{"formula": "InAgSeTe", "sg": "R3m", "case": "ε_biax = -1.2% in the (0001) plane", "xc": "TM", "calculated band gap [eV]": 0.0}
{"formula": "Y4PdPtAl2", "sg": "Pmm2", "xc": "r²SCAN-L", "calculated band gap [eV]": 0.0}